HSE06+D3(BJ)//r2SCAN+rVV10 gives an adsorbed 4-atom Pt cluster on hydroxylated monoclinic-phase HfO₂(1̄11) carrying 2.3 terminal and 2.3 bridging OH per nm² (unreacted adsorbed state) (remark: the same calculation in r2SCAN+rVV10 missed its lab check) a total energy difference, heaped or upright configuration minus flat-lying configuration of -0.73 eV.
DFT-PBEsol predicts that a 6-atom In cluster on Pt(111) (unreacted with the surface) (remark: the same calculation in r2SCAN+rVV10 missed its lab check; a larger cell may hold a lower, longer shape) has a total energy difference, heaped or upright configuration minus flat-lying configuration of 1.20 eV.
r2SCAN+rVV10 gives Bi_2 cluster on the clean GaAs(110) surface (unreacted adsorbed state) (remark: this method missed its lab check) a total energy difference, heaped or upright configuration minus flat-lying configuration of 0.96 eV.
RPBE gives a 4-atom In cluster on clean beta-phase Mo₂N(001) (unreacted adsorbed state) (remark: the same calculation in r2SCAN+rVV10 missed its lab check) a total energy difference, heaped or upright configuration minus flat-lying configuration of 0.36 eV.
DFT-PBEsol predicts that Ru_6 on Si(111) terminated with 1 ML CH₃, counted as one CH₃ per top Si atom (unreacted adsorbed state) (remark: the same calculation in r2SCAN+rVV10 missed its lab check; may include a change of the surface itself; an atom lies within the surface; the lowest form lies wholly beneath the top layer; the flat form isn't level) has a total energy difference, heaped or upright configuration minus flat-lying configuration of 0.81 eV.
r2SCAN+rVV10 gives Zn_5 supported on bare W₂N(001) with the tetragonal β-Mo₂N structure (unreacted adsorbed state) (remark: this method missed its lab check; the program warned about an electronic state; the slab's magnetism may be an artefact; the surface is metastable, as it has a lower form) a total energy difference, heaped or upright configuration minus flat-lying configuration of 1.80 eV.
rev-vdW-DF2 gives Zn_4 on the α-cristobalite SiO₂(101) surface, surface F concentration 4.9 nm⁻² (unreacted adsorbed state) (remark: the same calculation in r2SCAN+rVV10 missed its lab check; the flat form may be barely stable, or a saddle; the flat form isn't level) a total energy difference, heaped or upright configuration minus flat-lying configuration of -0.33 eV.
r2SCAN+rVV10 predicts that a supported Ni cluster (4 atoms) on clean TiO₂(110) in the rutile structure (unreacted adsorbed state) (remark: this method missed its lab check; depends on the slab's thickness) has a total energy difference, heaped or upright configuration minus flat-lying configuration of -0.07 eV.
DFT-PBEsol gives a 5-atom In cluster on monolayer 1T-SnS2 (unreacted with the surface) (remark: the same calculation in r2SCAN+rVV10 missed its lab check) a total energy difference, heaped or upright configuration minus flat-lying configuration of 0.09 eV.
r2SCAN+rVV10 gives a 2-atom Nb cluster on β-Si3N4(10-10) with 4.5 NH2 and 4.5 NH per nm² (unreacted with the surface) (remark: this method missed its lab check; may include a change of the surface itself; rests on an intact structure that is metastable against reacting with the surface; the flat form isn't level) a total energy difference, heaped or upright configuration minus flat-lying configuration of -0.09 eV.
DFT-PBEsol predicts that the m-ZrO₂(1̄11)-supported Co_6 cluster (bare support) (unreacted adsorbed state) (remark: the same calculation in r2SCAN+rVV10 missed its lab check; the flat form isn't level) has a total energy difference, heaped or upright configuration minus flat-lying configuration of -0.52 eV.
HSE06+D3(BJ)//r2SCAN+rVV10 predicts that a 2-atom Mo cluster on bare monoclinic WO3(001) (unreacted with the surface) (remark: the same calculation in r2SCAN+rVV10 missed its lab check; may include a change of the surface itself; an atom lies within the surface) has a total energy difference, heaped or upright configuration minus flat-lying configuration of 0.07 eV.
RPBE predicts that Zn2 cluster on Ta(110) (unreacted adsorbed state) (remark: the same calculation in r2SCAN+rVV10 missed its lab check) has a total energy difference, heaped or upright configuration minus flat-lying configuration of 0.83 eV.
DFT-PBEsol gives Bi5 cluster on Ag(111) (unreacted adsorbed state) (remark: the same calculation in r2SCAN+rVV10 missed its lab check) a total energy difference, heaped or upright configuration minus flat-lying configuration of 0.86 eV.
rev-vdW-DF2 predicts that iron cluster (n = 6) on a monolayer MoSe₂ support (unreacted adsorbed state) (remark: the same calculation in r2SCAN+rVV10 missed its lab check; rests on an intact structure that is metastable against reacting with the surface; the flat form isn't level) has a total energy difference, heaped or upright configuration minus flat-lying configuration of -1.84 eV.